DFT results

When Ti2ZrB6 (R-3m, rhombohedral) is calculated with DFT-HSE06 (remark: without LO-TO splitting), the top zone-centre optical mode is 900 cm-1.